DFT results

Formula  Case  Functional  Remark  Result
Ge–O bond cleavage in Ge(OH)3-OGe(OH)3 (a cluster model of GeO2) by NH3 in aqueous solution  3 extra explicit H2O, [etchant] = 1 M, associative pathway  LC-ωPBE-D3(BJ)/SMD//B3LYP-D4  this method missed its lab check  G_rel of the reactant complex (RC) at 25 °C, with the infinitely separated reactants set to zero 14.1 kJ mol⁻¹; Gibbs free energy change at 25 °C from the separated reactants to transition state 1 (Ge-N bond-forming step) 32.6 kJ mol⁻¹; Gibbs free energy of the first intermediate (adduct) relative to the separated reactants at 25 °C 5.9 kJ mol⁻¹; relative free energy of TS2 at 25 °C (Ge-O bond formation, separated reactants taken as zero) 35.4 kJ mol⁻¹; ΔG of the second intermediate vs. separated reactants (adduct, 25 °C) 28.5 kJ mol⁻¹; Gibbs energy ΔG of transition state 3 (involving 2 hydrogen transfers) at 25 °C referenced to the reactants at infinite separation 60.5 kJ mol⁻¹
aqueous cleavage of the Si-O bond of Si(C3H7)(OH)2-OSiH3 (a cluster model of a low-k film or a silane's monolayer) by F⁻  3 extra explicit H2O, [etchant] = 1 M, associative pathway  r²SCAN-D4/SMD//B3LYP-D4  this method missed its lab check  G_rel of the reactant complex (RC) at 25 °C, with the infinitely separated reactants set to zero 14.8 kJ mol⁻¹; Gibbs free energy change at 25 °C from the separated reactants to transition state 1 (Si-F bond-forming step) 57.2 kJ mol⁻¹; free energy of the adduct intermediate relative to the isolated reactants at 25 °C 41.1 kJ mol⁻¹; Gibbs energy at 25 °C of the second transition state, where the silicon–oxygen bond breaks, referenced to infinitely separated reactants 59.9 kJ mol⁻¹; relative free energy of the product complex (PC) at 25 °C, with the sum of the isolated reactants set to zero 21.9 kJ mol⁻¹